{"compound": "Zr6CoAu2", "space_group": "P-62m", "method": "r²SCAN", "unsigned quadrupole coupling constant (QCC) of Au [MHz]": 410, "highest nuclear quadrupole resonance frequency of gold [MHz]": 205}
{"compound": "LaTaO₄", "space_group": "Cmc2₁", "system": "Zr_La, at the allowed chemical potentials that minimize its formation energy", "method": "r²SCAN with HSE06 band edges", "remark": "The perfect crystal gains by a distortion that a defect or a carrier set off in another calculation, so it is probably unstable at 0 K, and these numbers are for the undistorted form", "energy of formation for net charge +1 with the electron chemical potential at the VBM [eV]": -3.54}